Simulation summary

With DFT-HSE06, we obtain for a sheet of InOCl (indium oxychloride) (in-plane strain: +1.2%, biaxial) a calculated Eg^dir of 4.138 eV.